Calculated properties

[rev-vdW-DF2] surface step Ru(acac)3* → Ru(acac)2* + acac* on a slab of Ru(0001) carrying 5.7 preadsorbed NH per nm², 1.59 nm² cell, acac: acetylacetonate (remark: the barrier may be far too high, as the path may not begin at the reactant's lowest pose; DFT didn't follow the whole path): length of the breaking Ru-C bond in the transition state = 2.49 Å, modulus of the imaginary harmonic frequency of the transition structure on a rigid slab = 184 cm^-1, net atomic Bader charges summed over the adsorbate in the transition state = -1.77 e, change in forward activation energy on including zero-point energy = -0.04 eV